First-principles data

formula & symmetry & system & functional & G0W0 correction to the HSE06 band gap [eV] \\
\hline
K$_9$(CN$_2$)$_4$(N$_3$) & P$\bar{1}$, #2 & start: HSE06 & derived from G0W0@HSE06 & 1.79 \\
Li$_4$O(O$_2$) & R$\bar{3}$m, #166 & - & derived from G0W0@HSE06 & 2.42 \\
Li$_2$O$_2$ & P$\bar{6}$m2, #187 & - & derived from G0W0@HSE06 & 2.37 \\
BaBiF$_6$ & R$\bar{3}$, #148 & start: HSE06 & derived from G0W0@HSE06 & 2.15 \\
Li$_6$O(O$_2$)$_2$ & P31m, #157 & - & derived from G0W0@HSE06 & 2.35 \\
Rb$_3$ZnP$_2$H & Cm, #8 & start: HSE06 & derived from G0W0@HSE06 & 0.91 \\
Sr$_2$NF & R$\bar{3}$m, #166 & start: HSE06 & derived from G0W0@HSE06 & 0.70 \\
CsSrAs & P4/nmm & start: HSE06 & derived from G0W0@HSE06 & 0.59 \\
BaBi$_2$O$_6$ & P$\bar{3}$1m, #162 & - & derived from G0W0@HSE06 & 0.82 \\
K2PtC2 & P-3m1 & - & derived from G0W0@HSE06 & 0.89 \\
Rb$_2$K$_2$O(O$_2$) & Pmmm, #47 & - & derived from G0W0@HSE06 & 1.25 \\
Ba3Bi2O6 & I4/mmm & - & derived from G0W0@HSE06 & 0.58 \\
Ba4Bi2O & I4/mmm & - & derived from G0W0@HSE06 & 0.43 \\
FeCrO4 & I-4 & start: HSE06 & derived from spin-polarised G0W0@HSE06 & 0.46 \\
ScAl$_2$CON & R$\bar{3}$m, #166 & - & derived from G0W0@HSE06 & 0.55 \\
KSi & I$\bar{4}$3m, #217 & start: HSE06 & derived from G0W0@HSE06 & 0.86 \\
CsRbH$_2$ & R$\bar{3}$m, #166 & start: HSE06 & derived from G0W0@HSE06 & 1.80 \\
LaMoO$_4$Br & Pc, #7 & - & derived from G0W0@HSE06 & 1.48 \\
K$_2$VAsO$_5$ & Pm, #6 & start: HSE06 & derived from G0W0@HSE06 & 1.57 \\
K2COS2·2H2O & P1 & - & derived from G0W0@HSE06 & 1.98 \\
RbCaAs & P4/nmm, #129 & start: HSE06 & derived from G0W0@HSE06 & 0.61 \\
Cs$_2$Sn$_2$O$_3$ & R$\bar{3}$m, #166 & start: HSE06 & derived from G0W0@HSE06 & 0.96 \\
Cs$_3$AgS$_2$ & R$\bar{3}$c, #167 & - & derived from G0W0@HSE06 & 1.03 \\
NaZnP & P4/nmm, #129 & start: HSE06 & derived from G0W0@HSE06 & 0.42 \\
RbTlCl$_4$ & I4$_1$/a, #88 & start: HSE06 & derived from G0W0@HSE06 & 1.81 \\
CsH$_7$ & P2$_1$3, #198 & start: HSE06 & derived from G0W0@HSE06 & 2.10 \\
Cs$_3$MgH$_5$ & I4/mcm, #140 & - & derived from G0W0@HSE06 & 1.68 \\
Cr(OH)2 & I4122 & start: HSE06 & derived from spin-polarised G0W0@HSE06 & 1.22 \\
NH$_4$I$_7$ & R3m, #160 & start: HSE06 & derived from G0W0@HSE06 & 0.57 \\
cubic CsCdBr$_3$ & - & start: HSE06 & derived from G0W0@HSE06 & 1.17 \\
Ta$_3$Cl$_7$ & Cmce, #64 & start: HSE06 & derived from G0W0@HSE06 & 0.70 \\
RbCaSb & P4/nmm, #129 & start: HSE06 & derived from G0W0@HSE06 & 0.58 \\